First-principles data

| Crystal | Symmetry | Theory | Mean Se–neighbor distance (5 nearest neighbors) [Å] |
|---|---|---|---|
| Ba2Ag5BiSe6 | C2/m | r2SCAN meta-GGA | 2.902 |
| Ti$_3$TeSe | Cmcm | r2SCAN+D3(BJ) | 2.600 |